First-principles data

| Compound | Space group | System | Method | Remark | Result |
|---|---|---|---|---|---|
| tetragonal As2 Co2 Sr1 | I4/mmm, no. 139 | - | r2SCAN meta-GGA | without LO-TO splitting | highest-frequency Γ mode without LO–TO splitting 277 cm⁻¹ |
| trigonal Ag1 As1 Se1 | P-3m1, no. 164 | constrained to the CuAsSe lattice | r²SCAN+D3(BJ) | - | calculated band gap Eg 0.00 eV |
| tetragonal Al2 In5 Sb7 | I-4m2, no. 119 | - | r2SCAN meta-GGA | - | cell volume per atom 33.4 Å³ per atom |
| trigonal As1 Cl1 Te1 | P3m1, no. 156 | - | BEEF-vdW | - | hole effective mass (harmonic mean over directions) 0.960 m_0; G_VRH 11.84 GPa; modulus of elasticity (Hill average) 28.82 GPa; C11 64.46 GPa; C12 14.03 GPa |
| rhombohedral P2 Pb1 Rb4 | R-3m, no. 166 | - | r2SCAN meta-GGA | - | cell volume per atom 43.5 Å³ per atom |
| orthorhombic ordered Hf0.5Zr0.5PtGa2 | Amm2, no. 38 | P = 12 GPa | r2SCAN meta-GGA | without LO-TO splitting | highest-frequency Γ mode without LO–TO splitting 280 cm⁻¹ |
| pyrite-type CdO2 | - | ε_biax = -2.4% in the (110) plane | HSE06 hybrid DFT | - | calculated band gap Eg 3.07 eV |
| Sr2SI2 | R-3m | - | r²SCAN+rVV10 | - | cell volume per atom 36.9 Å³ per atom |